Formula & Space group & Method & Result \\
\hline
Cs4PbU3O12 & Im-3m & r2SCAN shifted to the HSE06 gap & static refractive index n(0) 2.10; high-frequency dielectric constant 4.43; optical constant n at 589 nm 2.17; νd 21; direct absorption edge (α = 1 μm⁻¹) 3.90 eV; calculated absorption onset energy minus bandgap 0.17 eV \\
Pd4PtBi intermetallic & C2/m & r²SCAN & abs. cross section per particle volume (small sphere in water, 400–700 nm) 16 μm²/μm³; abs. cross section per particle volume (small sphere in water, 700–1350 nm) 3.6 μm²/μm³ \\
Cs2CaCdAs2 & P-4m2 & r2SCAN+rVV10 & volume per atom 32.9 Å³/atom \\
Ni2Rh6Zn & C2/c & r²SCAN & volume per atom 13.1 Å³/atom \\